First-principles data

Calculations on NaSrAs [P4/nmm] with r²SCAN yield a density ρ of 3.75 g cm⁻³, an energy relative to competing phases of 26 meV per atom and an atomisation energy per atom of 2.96 eV atom⁻¹.
With r²SCAN, we obtain for Ti2TaMn3Ge3 [Amm2] a density ρ of 7.99 g cm⁻³, an energy relative to competing phases of -10 meV per atom, an atomisation energy per atom of 4.80 eV atom⁻¹ and a N(E_F) of 0.29 per eV per atom.